{"formula": "clean monoclinic HfO2(-111) surface", "case": "surface O atom (bonded to 3 Hf, and to Hf of the adsorbate; 0.2 Å below the adsorbate-free surface's top heavy atom) beside the adsorbed product of the step HfCl4 → HfCl3* + Cl*, at a coverage of 0.76/nm²", "xc": "r²SCAN+rVV10", "remark": "the product may have lower forms", "shortest O-Hf bond distance [Å]": 2.18, "longest O-Hf bond distance [Å]": 2.52, "interatomic distance of the O-Hf bond (substrate to adsorbate) [Å]": 2.04}
{"formula": "4H-SiC (P63mc) with In on 6.25% of the C sites (3.0×10²¹ cm⁻³)", "case": "periodic array of neutral dopants, site beside 4 Si (hexagonal), at the undoped r2SCAN lattice, site symmetry 3m, no spin-orbit coupling", "xc": "TASK on r²SCAN geometries", "remark": "not checked against measurements; another form is close in energy, and other methods may prefer it", "total spin moment per impurity [Bohr magnetons]": 0.11, "local magnetic moment of In [Bohr magnetons]": 0.03, "mag. moment on the atoms bonded to In [Bohr magnetons]": 0.02}
{"formula": "the reaction HF* → F* + H* on Al-terminated Al3Ti(110)", "xc": "RPBE//rev-vdW-DF2", "remark": "not checked against measurements", "surface reaction energy ΔE, each adsorbate in its own cell [eV]": -1.09}
{"formula": "scission of chemisorbed Ni(CO) into adsorbed Ni and adsorbed CO on Al/Ni-terminated NiAl(110)", "xc": "optB88-vdW//rev-vdW-DF2", "remark": "the same calculation in rev-vdW-DF2 missed its lab check", "transition-state energy relative to the adsorbed reactant [eV]": 0.73}
{"formula": "gaseous SiO⁻", "case": "doublet, anion of: silicon monoxide", "xc": "ωB97X-D3(BJ)", "remark": "more diffuse functions might bind the anion more", "zero-point energy [eV]": 0.069, "vibrational wavenumber in the harmonic approximation [cm^-1]": 1113}
{"formula": "Co on the Sc sublattice at the Σ3 (112)[1-10] symmetric tilt GB of Cu3Au-structured Al3Sc", "case": "on a Sc site at a distance of 2.9 Å from the grain boundary plane, 1 solute atom per 1.64 nm² of boundary", "xc": "DFT-r2SCAN", "remark": "not checked against measurements", "energy change on moving the solute from a substitutional site in bulk Al3Sc to the segregation site [eV]": -0.61}
{"formula": "Si dangling-bond defect backed by Ge, O and Si, one each, near the interface of HfO2/SiO2 on Si0.75Ge0.25(001) strained to Si", "case": "0.6 Å into the Si0.75Ge0.25 from interface 1, the upper (001) face of Si0.75Ge0.25 against SiO2, total charge 0, reaction: Si• + HF → Si-F + H", "xc": "HISS", "remark": "one path at one site in one model; the released atom ends up bonded, not free; an end point may not be fully relaxed; not checked against measurements", "apparent activation energy relative to the separated neutral dangling bond and gas-phase HF [eV]": 1.12, "final-state energy on the reaction path, measured from the unreacted neutral dangling bond and isolated HF [eV]": -0.89, "reaction energy at infinite separation of reactants and products [eV]": -0.14}
{"formula": "freestanding rutile-type TiO2 (P42/mnm) nanosheet with (001) faces and a thickness of 10 cation layers", "case": "2×2 supercell, 4 HCl adsorbed on each surface per 84 Å² cell", "xc": "r²SCAN+rVV10", "remark": "not checked against measurements", "distance between cation planes 1 and 2, counting inward from the surface (average of top and bottom faces) [Å]": 1.206, "distance between cation planes 2 and 3, counting inward from the surface (average of top and bottom faces) [Å]": 1.724, "distance between cation planes 3 and 4, counting inward from the surface (average of top and bottom faces) [Å]": 1.268, "distance between cation planes 4 and 5, counting inward from the surface (average of top and bottom faces) [Å]": 1.677, "distance between cation planes 5 and 6, counting inward from the surface (average of top and bottom faces) [Å]": 1.286}
{"formula": "a-InGaZnO4 at a low density of 5.53 g/cm³", "case": "In atom (bonded to 5 O; to 4 O without the defect; 2.72 Å from the defect) at an O vacancy holding one H (charge -1; as H on metal; the missing O was bonded to 4 In; nearest metals In at 1.9 Å, In at 2.0 Å, In at 2.5 Å, In at 2.7 Å and Ga at 3.6 Å)", "xc": "HSE06 on r²SCAN geometries", "remark": "such values missed their lab check, which had only other elements; a learned potential made the glass; metals trap two of the electrons, and in HSE06 such forms are almost never as stable as charge +1; includes a lasting rearrangement of the glass; the sign means little, as η is near 1", "¹¹⁵In NMR quadrupolar coupling parameter C_Q [MHz]": 181}
{"formula": "4H-SiC (P63mc) with As on 2.78% of the C sites (1.3×10²¹ cm⁻³)", "case": "periodic array of neutral dopants, site beside 4 Si (hexagonal), at the undoped r2SCAN lattice, site symmetry 3m, no spin-orbit coupling", "xc": "LAK on r²SCAN geometries", "remark": "the same calculation in HSE06 missed its lab check; another form is close in energy, and other methods may prefer it", "calculated change in E_g on adding as many electrons to the undoped host in jellium [eV]": -0.034, "m*_e,opt of the undoped host at matched carrier density with jellium compensation [m₀]": 0.454, "Drude plasma frequency of the pristine host with the same electron concentration and a uniform compensating background [eV]": 2.02}
{"formula": "Re grown pseudomorphically on the clean MgO(100) surface", "case": "2 atomic layers thick", "xc": "r²SCAN+rVV10", "work function (WF) [eV]": 4.52, "d_min between first-ML atoms and substrate O [Å]": 2.28, "QTAIM (Bader) charge per atom of the first layer [e]": -0.07, "abs(μ_spin) per atom (Hirshfeld, top layer) [Bohr magnetons]": 0.00, "top-layer d-band center, ε_d − E_F [eV]": -0.94}
{"formula": "one oxygen atom introduced into the amorphous Ti37Al27C36 structure", "case": "in one cell, at the highest saddle of the easiest endless path, with nearby atoms Al 1.80, Al 1.87, Ti 1.96, Ti 2.46 Å away", "xc": "DFT-r2SCAN", "remark": "a learned potential made the glass", "Bader effective charge of O [e]": -1.65, "O partial volume (approx.) [Å3]": 3.7, "maximum host-atom displacement (Al atom) [Å]": 0.33}
{"formula": "Cl on O's site in amorphous In-Ga-Zn oxide (In:Ga:Zn = 4:2:3)", "case": "mean over sites, Fermi level at the conduction band minimum, against ½Cl2 and ½O2", "xc": "DD-PBE0", "remark": "a learned potential made the glass; not checked against measurements", "formation energy of the defect in the +1 charge state [eV]": 2.06}
{"formula": "gas-phase dissociative electron attachment e⁻ + Ir(C5Me5)(cod) → Ir(C5Me5)⁻ + cod", "case": "cod: 1,5-cyclooctadiene", "xc": "ωB97M-V//ωB97X-D3(BJ)", "remark": "not checked against measurements", "thermodynamic energy threshold E_thr at 0 K [eV]": 4.31}
{"formula": "magnesium monoxide", "case": "oxygen-site bromine (Br_{O})", "xc": "DD-RSH-CAM", "r_min(Br–Mg), charge state q = +1 [Å]": 2.37, "displacement of Br from the lattice site in charge state +1 [Å]": 0.00}
{"formula": "the gas-phase reaction Ru(chd)(CO)2 + SiF(OH)(OSiH3)2 → RuH(OSiF(OSiH3)2)(chd)(CO)2", "case": "second reactant: a molecular model of a silanol beside a fluoride; surface modeled: silica; chd: 1,3-cyclohexadiene", "xc": "ωB97X-D3(BJ)", "remark": "the path may end in a higher isomer of the product", "Hirshfeld (stockholder) charge of ruthenium in the product [e]": 0.37}